Crystal	Space group	Case	Theory	Number of surviving Mg vacancies	Number of surviving O vacancies	Number of surviving interstitials, off-site atoms and antisites	Number of same-species replacements	Final PKA displacement [Å]
MgO (magnesium monoxide)	Fm-3m	PKA on the Mg sublattice, E_PKA = 97.2 eV, one run, T = 0 K, 184 atoms, CN = 6 (O), initial velocity along [-0.1 0.11 -1], 8° off the PKA→bonded neighbor vector, impact parameter b = 0.3 Å to O 2.1 Å ahead	r2SCAN molecular dynamics	0.00	1	2	3	4.2